Calculated properties

crystal	space group	theory	bulk modulus [GPa]
YLaGe2O7	C2	MACE-MPA-0 (machine-learned potential)	105
CdHgSe2	P-4m2	PBE	44
Al7P3Sb2As2	P1	GFN1-xTB (tight binding)	70
Ga2Al2PAs3	Amm2	MACE-MPA-0 (machine-learned potential)	78